compound, system, functional, shortest Al-Al distance within the cluster [Å], shortest distance to a surface S atom [Å], net Bader charge on the cluster [e], net Hirshfeld spin moment on the cluster [μB], adhesion energy against the free cluster frozen in this shape (positive if bound) [eV]
cluster of 2 Al atoms on a single layer of 1T-SnS2, most stable three-dimensional or standing geometry, r2SCAN+rVV10, 2.78, 2.37, 1.73, 0.0, 2.74